Computed values

silanol-terminated SiO2(101) in the α-cristobalite structure, α_OH = 4.9 OH/nm² (single silanols only), reaction O-AlMe2* + O → O-AlMe(CH2)* + OH (hydrogen abstraction by a radical; following O-H* + AlMe3 → O-AlMe2* + CH4; the grafted Al is bonded to one O and one OH of the surface), periodic surface cell, 1.63 nm² by r²SCAN+rVV10 -> R(O-H) in the transition-state geometry, new bond 1.65 Å, d(C–H) at the TS (bond cleaved) 1.13 Å, minimum possible magnitude of the imaginary frequency at the saddle point 62 cm-1